| Crystal | System | Functional | Remark | Result |
|---|---|---|---|---|
| two-atom system of uncharged V and Xe in free space | lowest-energy electronic solution found, vs. two non-interacting atoms | scalar-relativistic LDA | not checked against measurements | interaction energy (2.2 Å apart) 0.844 eV; interaction energy (2.4 Å apart) 0.041 eV; interaction energy (2.6 Å apart) -0.227 eV; interaction energy (2.8 Å apart) -0.277 eV; interaction energy (3 Å apart) -0.253 eV |
| bare amorphous InGaZnO4 | surface Zn atom (bonded to 3 O, and to Cl of the adsorbate; 1.7 Å below the adsorbate-free surface's top heavy atom) beside intact adsorbed InCl3, coverage 0.86 per nm² | r2SCAN ΔSCF on r2SCAN+rVV10 geometries | its lab check passed, but had no case like this; one small patch, and a learned potential made the glass; its calibration, in a metal, may not carry over | core-level Zn 2p3/2 binding energy (from the vacuum level of the adsorbate-free surface, calibrated to one measured line) 1027.65 eV |
| CH$_{2}$C adsorbed on the Si-precovered (13.0 nm⁻²), Ni/Si-terminated (111) surface of NiSi | in-plane cell area 1.16 nm² | optB88-vdW//rev-vdW-DF2 | the same calculation in rev-vdW-DF2 missed its lab check on clean surfaces | formation energy (against CH4(g) and H2(g)) 2.10 eV; change in adsorption energy from the clean surface (positive if weaker) 0.20 eV |
| gas-phase reaction GeMe3(NH2) → GeMe3 + NH2 | - | a collision-limit estimate on CCSD(T)//PBE0-D3(BJ) | not checked against measurements | log10 of an upper bound on the high-pressure rate constant in s⁻¹ (200 °C) -23.1; log10 of an upper bound on the high-pressure rate constant in s⁻¹ (300 °C) -16.0; log10 of an upper bound on the high-pressure rate constant in s⁻¹ (400 °C) -11.0 |
| bare Ru(0001) | reaction Ru(tmm)(CO)3 → Ru(tmm)(CO)2* + CO* (Ru(tmm)(CO)3 = tricarbonyl(trimethylenemethane)ruthenium) at a full inhibitor layer of N,N-dimethylaniline (bound by PhNMe2 → C8H10N* + ½ H2; 1.9 per nm²), less one molecule per cell,, 1.57 nm² cell | r2SCAN+rVV10 | not checked against measurements | transition-state energy (relative to the separated reactants) -4.26 eV; shift of the transition-state energy by the inhibitor (inhibited less uninhibited surface, each at its best site) -0.32 eV; reaction energy (from the separated reactants to the adsorbed products) -4.43 eV |
| HfCl$_{4}$ adsorbed on amorphous HfO$_{2}$ with 6.7 F per nm² | 0.84 intact molecules per nm² | r2SCAN+rVV10 | one small patch, and a learned potential made the glass; the surface is metastable, as it has a lower form; a bond of the surface opens | deformation energy of the surface 1.21 eV; deformation energy of the adsorbate 1.44 eV; interaction energy of the deformed adsorbate and surface -4.60 eV; nonlocal dispersion term of the adsorption energy -0.53 eV; zero-point energy change on adsorption 0.03 eV; highest harmonic wavenumber of the adsorbate 378 cm-1 |
| the gas-phase dissociative ionization e⁻ + CrCl4 → CrCl3 + Cl⁺ + 2 e⁻ | - | CCSD(T)//ωB97X-D3(BJ) | not checked against measurements; some of this molecule's thresholds have a large triples correction | thermochemical threshold energy at 0 K 15.47 eV |
| gaseous SiHClI2 | name: chlorodiiodosilane | ωB97X-D3(BJ) | - | H-Si-I angle 109 degrees; I-Si-I angle 110 degrees |
| amorphous 2:2:1 indium-gallium-zinc oxide | Ga atom (bonded to 5 O; 3.92 Å from the defect) at interstitial H (charge -1; as H on metal; nearest metals In at 1.9 Å, In at 2.0 Å, In at 2.8 Å, In at 3.1 Å and In at 3.4 Å) | DFT-r2SCAN | not checked against measurements; a learned potential made the glass; usually not the lowest form at this charge; without the cell's charged background, about 0.2 eV higher per unit of positive charge; with the core hole its sign may differ | initial-state Ga 1s binding-energy shift (relative to its element's mean in the defect-free film) -0.15 eV; initial-state Ga 1s binding-energy shift (relative to the same atom without the defect) 0.00 eV |
| the gas-phase reaction CHCCHCCCHCHO → CHCCHCCCH + HCO | - | RPBE//PBE0-D3(BJ) | not checked against measurements | reaction enthalpy at 298 K 311.2 kJ/mol |
| MoO$_{2}$F + CH$_{3}$F abstraction channel of the gas-phase MoO$_{2}$F$_{2}$ + CH$_{3}$ reaction | - | CCSD(T)//ωB97X-D3(BJ) | the same calculation in ωB97M-V missed its lab check on activation energies; a large T1 diagnostic; its basis overbinds saddles with such heavy atoms, so the barrier is probably too low | activation enthalpy at 298 K (from separated reactants, doublet path) 120.4 kJ/mol |
| short-circuited Ru(0001)/Hf$_{0.5}$Zr$_{0.5}$O$_{2}$(001)/Ru(0001) capacitor with a monoclinic (P21/c) film | 8 cation planes thick, ordered alloy, clamped to the polar phase's lattice, twofold axis a along the polar phase's long axis, hcp Ru strained to fit the film, abrupt single-domain model | r2SCAN+rVV10 | not checked against measurements; the electrode is strained by up to 5.9% | energy relative to the same capacitor with a polar film -15 meV per formula unit; part of the energy relative to the polar capacitor that comes from the two interfaces and the field 0.19 J/m² |